## In3As2 (P-3m1, #164)
DFT-HSE06 results
ΔEf: -0.05 eV/atom